DFT results

According to rev-vdW-DF2, atomic oxygen adsorbed on molybdenum (110) with C6H6 preadsorbed at 1.7 per nm² (1.75 nm² cell) has a total net Bader charge summed over the adsorbate atoms of -1.10 e, a ΔΦ (after minus before adsorption) of 0.01 eV and a harmonic ν_max of the adsorbate of 480 1/cm.
According to r²SCAN+rVV10, an O vacancy in the near-interface region of amorphous SiO2 on a single MoS2 layer (1.8 Å into the amorphous SiO2 from interface 1, at a site bonded to 2 Si) (remark: one site in one model; one charge is only metastable; not converged with the cell's size; the same calculation in HSE06 missed its lab check) has a thermodynamic charge transition level ε(+1/0) relative to the valence band maximum of monolayer MoS2 of -0.51 eV.
At the r²SCAN+rVV10//rev-vdW-DF2 level, the reaction CH3C(CH2)O* → CH3C(CH)O* + H* on Ru(0001) (remark: not checked against measurements) shows a reaction energy E_rxn, non-interacting separate adsorbates of -0.34 eV.
At the PBEsol level, the band of the rock of CH3 bonded to Si (mixed with the bend of NH bonded to two Si; the 3rd highest in wavenumber of 3 such; 2 modes per cell) at the reacting site after the step N-H* + SiMe3Cl → N-SiMe3* + HCl on (0001)-oriented β-Si3N4 with 6.0 NH2 and 6.0 NH surface species per nm² (1.5 nm² cell) (remark: not checked against measurements; the product may have lower forms; less sure, as it couples to atoms that were held) shows a per-cell infrared absorption intensity for light polarized normal to the surface of 1.1 km/mol.
At the PBEsol at r²SCAN's lattice level, Sb on Si's site next to interstitial C in diamond cubic Si (space group Fd-3m) (charge +1, Cs symmetry) shows an average distance between the defect C and its 2 neighbouring Si atoms in a supercell of 64 lattice sites sampled at a single k-point of 1.763 angstrom.
According to r²SCAN + Boltzmann transport with a constant mean free path, hexagonal CaZnSi (space group P6_3/mmc, No. 194) (r2SCAN structure) (remark: not checked against measurements) has a three-axis average of the transverse orbital MR at a field-mean free path product of 100 T nm of 1.7 %, a three-axis average of the transverse orbital MR at a field-mean free path product of 1000 T nm of 110 %, a longitudinal orbital magnetoresistance Δρ/ρ at Bℓ = 100 T nm, averaged over three axes of 0.18 % and a longitudinal orbital magnetoresistance Δρ/ρ at Bℓ = 1000 T nm, averaged over three axes of 3.8 %.
At the r²SCAN+rVV10 level, MoOCl4 on clean monoclinic WO3(001) (coverage 0.92 per nm², intact) shows a deformation energy of the surface of 0.24 eV, a molecular deformation energy on adsorption of 0.36 eV, an interaction energy between the distorted adsorbate and distorted surface of -1.81 eV, an E_ads,nl (nonlocal dispersion part of the adsorption energy) of -0.51 eV, a ΔZPE_ads of 0.02 eV and a highest-frequency harmonic mode of the adsorbate of 1047 1/cm.
At the r²SCAN+rVV10//rev-vdW-DF2 level, AlBrCl2* on Al/Sc-terminated Al3Sc(111) (remark: the same calculation in rev-vdW-DF2 missed its lab check on binding energies) shows a ΔG_ads (harmonic approximation, 200 °C, 10 Pa) of -0.75 eV, a ΔG_ads (harmonic approximation, 300 °C, 10 Pa) of -0.50 eV and a ΔG_ads (harmonic approximation, 400 °C, 10 Pa) of -0.26 eV.
According to LDA, a perovskite SrTiO3 supercell of 4 formula units with 1 Sr replaced by Ti and another 1 Sr removed (lowest arrangement found, stress-free, space group P1) (remark: not checked against measurements) has a calculated E_gap of 2.5 eV.
At the HSE06 + Boltzmann transport with a constant relaxation time level, tetragonal BaRhGe3 (space group I4mm, No. 107) (r2SCAN structure) (remark: the same calculation in r2SCAN missed its lab check on Hall coefficients for a constant mean free path; a component's sign depends on the scattering that is assumed) shows a weak-field ordinary Hall coefficient at 295 K with the magnetic field along the a axis of 2.67 ×10⁻¹⁰ m³/C, a R_H (ordinary, B → 0, B ∥ c, T = 295 K, negative if electron-like) of 2.39 ×10⁻¹⁰ m³/C and a low-field ordinary Hall constant at 295 K, averaged over field directions (positive if hole-like) of 2.58 ×10⁻¹⁰ m³/C.
According to PBEsol, a rutile cell of 8 TiO2 formula units with 2 Ti replaced with Y and 1 O atom removed (lowest arrangement found, (110) film clamped to the lattice of IrO2, space group Cm, the ideal rutile cell's axes a ≤ b) (remark: not checked against measurements; the rutile cell is partly reconstructed; for one orientation of the dopants) has a cell length a of 4.548 angstrom, a lattice constant b of 4.825 angstrom, a lattice constant c of 3.161 angstrom, a volume per f.u. of 34.07 Å^3 and a largest absolute difference between a cell angle and 90° of 10.8 °.
According to DD-RSH-CAM, Zr-site Mo in rhombohedral PZT 50/50 (space group R3m, No. 160) (remark: less sure for a partly filled d or f shell; the carriers may be the host's own; a charge may not be stable) has a (-/3-) transition level above the valence band of 3.19 eV and a (-/3-) transition level below the conduction band of 1.19 eV.
At the HSE06 level, orthorhombic SrPtSn (space group Pnma, No. 62) (r2SCAN structure, axes b < a < c) shows an average Fermi velocity of 6.79 ×10⁵ m/s.
According to transition-state theory on r²SCAN+rVV10, tetrakis(dimethylamido)hafnium adsorbed on a full inhibitor layer of trimethoxy(phenyl)silane (bound by SiPh(OMe)3 + H* → SiC8H11O2* + CH4O; 2.5 per nm²) on OH-terminated amorphous HfO2 (6.7 OH nm⁻²) (1.19 nm² cell) (remark: not checked against measurements; one patch of a glass that a learned potential made; with estimated vibrations) has an Arrhenius activation energy E_a,des for desorption of the intact molecule, T = 250 °C of 0.74 eV, a log10 of the frequency factor for molecular desorption in s⁻¹ at 250 °C of 19.1, a log10 k_des (k_des in s⁻¹) for desorption of the intact molecule at 150 °C of 10.2, a log10 k_des (k_des in s⁻¹) for desorption of the intact molecule at 250 °C of 11.9 and a log10 k_des (k_des in s⁻¹) for desorption of the intact molecule at 350 °C of 13.1.
According to HISS, an O vacancy in amorphous In-Ga-Zn oxide (In:Ga:Zn = 2:1:3) (remark: a learned potential made the glass; not checked against measurements) has a σ of the lowest one-hop vacancy barrier over sites, charge +2 of 0.37 eV.
At the r²SCAN+rVV10 level, perovskite BaTiO3 with 1 Ge for Ti in 8 formula units (stress-free, space group R3m, pseudocubic axes a ≤ b ≤ c) (remark: not checked against measurements; includes local shifts around the defects) shows an average a-axis polar displacement of titanium atoms of 0.085 angstrom, an average b-axis polar displacement of titanium atoms of 0.085 angstrom and a mean Ti polar displacement along the c axis of 0.085 angstrom.
At the r²SCAN+rVV10 level, Ti-doped t-HfO2 (P42/nmc, 6.25% Ti on cation sites) (clamped to the polar phase's (001) plane at -1% biaxial strain, in its own lowest orientation, one quasi-random Hf30Ti2O64 cell) (remark: the tetragonal cell is distorted, and is tetragonal only on average) shows an ECN of Ti of 5.3, a mean bond distance of Ti to its bonded neighbours of 1.946 angstrom, an ECN of Hf of 6.6, a mean bond distance of Hf to its bonded neighbours of 2.119 angstrom, an ECN of O of 3.3 and a mean bond distance of O to its bonded neighbours of 2.106 angstrom.
According to r²SCAN+rVV10, TiCl4 adsorbed on the hydrogen-terminated Si0.5Ge0.5(100) surface with a (2×1) dimer reconstruction and a single H on each dimer atom (coverage 0.82 per nm², intact) (remark: one random arrangement of the alloy) has a deformation energy of the surface of 0.02 eV, a molecular deformation energy on adsorption of 0.01 eV, an interaction energy between the distorted adsorbate and distorted surface of -0.43 eV, an E_ads,nl (nonlocal dispersion part of the adsorption energy) of -0.35 eV, a ΔZPE_ads of 0.01 eV and a highest-frequency harmonic mode of the adsorbate of 492 1/cm.
At the HSE06 + Boltzmann transport with a constant mean free path level, θ-CuGa2 (r2SCAN structure) (remark: not checked against measurements) shows a three-axis average of the transverse orbital MR at a field-mean free path product of 100 T nm of 0.84 %, a three-axis average of the transverse orbital MR at a field-mean free path product of 1000 T nm of 32 %, a longitudinal orbital magnetoresistance Δρ/ρ at Bℓ = 100 T nm, averaged over three axes of 0.31 % and a longitudinal orbital magnetoresistance Δρ/ρ at Bℓ = 1000 T nm, averaged over three axes of 11 %.
At the r²SCAN with HSE06 band edges level, Ti-site Fe in cubic strontium titanium oxide (remark: a further charge may be stable; this method missed its lab check) shows a most positive stable charge of 1 e and a lowest thermodynamically stable charge state of -2 e.
According to optB88-vdW//rev-vdW-DF2, AlH2(N(CH3)2) on W(110) (remark: the same calculation in rev-vdW-DF2 missed its lab check) has an energy of adsorption (negative = exothermic) of -3.30 eV and a ΔE_form (ref. Al(s), CH4(g), NH3(g), H2(g)) of -1.15 eV.
According to HSE06+rVV10 on r²SCAN+rVV10 geometries, single Y atom on S-deficient freestanding monolayer 1T-SnS2, one S atom removed from the top surface (remark: the same calculation in r2SCAN+rVV10 missed its lab check) has a −ΔE_ads at the most stable site, relative to the free atom of 8.09 eV, an energy of the transition state for crossing the sheet, with the free atom as zero of -5.34 eV, an energy at the global minimum site vs. adatom on the pristine sheet of -2.24 eV and a transition-state energy for passing through the sheet, relative to an adatom on the pristine sheet of 0.50 eV.
According to DD-RSH-CAM, In-site Ta in monoclinic InAl7N8 (space group Cm, No. 8) (an ordered alloy) has a shortest Ta–N bond length, q = -1 of 1.93 angstrom and a displacement of Ta from the lattice site in charge state -1 of 0.28 angstrom.
According to PBEsol (partly with r²SCAN force constants) + T-matrix and Boltzmann transport, a substitutional Te impurity in germanium (charge +2, no free-carrier scattering) (remark: the same calculation in r2SCAN missed its lab check on dopants that give free carriers; from a small supercell, whose images affect the defect strongly; the host's gap nearly or wholly closes in this functional) has a k_L (300 K, defect conc. 1e17 cm⁻³) of 49.9 W m-1 K-1, a 300 K lattice thermal conductivity at a defect density of 1E18 cm-3 of 49.7 W m-1 K-1, a k_L (300 K, defect conc. 1e19 cm⁻³) of 47.6 W m-1 K-1, a lattice contribution to the thermal conductivity at 300 K with 1 × 10²⁰ defects per cm³ of 37.2 W m-1 K-1 and a κ_L at 300 K with 1 × 10²¹ defects/cm³ of 19.0 W m-1 K-1.
At the r²SCAN+rVV10 level, the reaction Ga (adatom) + Al (top layer) → Ga (top layer) + Al (adatom) (an adatom's exchange into the top layer) on clean (10-10) surface of AlN (1.23 nm² cell) (remark: not checked against measurements) shows an activation barrier of 2.41 eV and an E_a,rev of 0.71 eV.
According to r2SCAN, the Ti-vacancy pair (Ti(Ga)–Va(Ga)) in gallium(III) phosphide (in the lowest form on its migration path) (remark: not checked against measurements) has a lowest principal value of the defect elastic dipole, q = -2, Fermi energy at the valence-band maximum (expansion positive) of -5.6 eV, a middle of the three eigenvalues of the elastic dipole P, charge state q = -2, Fermi level pinned at the VBM, P > 0 for expansion of -3.3 eV and a maximum eigenvalue of the elastic dipole tensor P_ij for q = -2 and E_F = E_VBM (positive = expansive) of -2.0 eV.
At the HISS level, H_i near the a-HfO2/a-InGaZn4O7 interface (1.8 Å into the amorphous HfO2 from interface 1, bonded to 1 O at charge +1, bonded to 1 Ga + 1 Zn at charge -1) (remark: one site in one model; one charge is only metastable; its depth differs with its charge; the same calculation in HSE06 missed its lab check) shows a (+1/-1) charge transition level above the VBM of amorphous InGaZn4O7 of 3.91 eV.
At the ωB97X-D3(BJ) level, gaseous ScCl2(OMe)⁻ (doublet, anion of: dichloro(methoxo)scandium) shows a zero-point energy of 1.158 eV, a harmonic frequency of the softest vibrational mode of 42 1/cm and a max. harmonic vib. freq. of 2990 1/cm.
At the LAK on r²SCAN geometries level, an In atom (bonded to 6 O; 2.55 Å from the defect) at an O vacancy holding two H (charge +2; as one H on metal and a hydroxyl; the missing O was bonded to 1 In, 1 Ga and 1 Zn; nearest metals Ga at 1.6 Å, Zn at 2.0 Å, Zn at 3.0 Å, In at 3.0 Å and In at 3.6 Å) in low-density a-InGaZnO4 (ρ = 5.24 g/cm³) (remark: such values missed their lab check, which had only other elements; a learned potential made the glass) shows an indium-115 quadrupolar coupling C_Q of -237 MHz.
According to ωB97X-D3(BJ), gaseous PO2Br⁻ (doublet, anion of: bromodioxophosphorus) has a harm. freq. (mode 1/6, ascending) of 186 1/cm, a harm. freq. (mode 2/6, ascending) of 202 1/cm, a harm. freq. (mode 3/6, ascending) of 393 1/cm, a harm. freq. (mode 4/6, ascending) of 453 1/cm, a harm. freq. (mode 5/6, ascending) of 1088 1/cm and a harm. freq. (mode 6/6, ascending) of 1297 1/cm.
According to r2SCAN, an O atom (bonded to 3 In; 3.48 Å from the defect) at interstitial H (charge -1; as a hydroxyl; nearest metals In at 2.7 Å, In at 2.7 Å, In at 2.8 Å, In at 3.0 Å and In at 3.1 Å) in amorphous In2O3 (remark: such values missed their lab check; a learned potential made the glass; it may ionize in a larger cell; metals trap two of the electrons, and in HSE06 such forms are almost never as stable as charge +1) has a ¹⁷O QCC (C_Q) of 4.60 MHz and an electric field gradient asymmetry parameter of 0.35.
At the ωB97M(2)//PBE0-D3(BJ) level, the gas-phase reaction cod → cyclo[CCCH2CH2CHCHCH2CH2] + H2 (cod: 1,5-cyclooctadiene) (remark: not checked against measurements) shows a molar enthalpy of reaction at 298 K of 195.4 kJ mol⁻¹.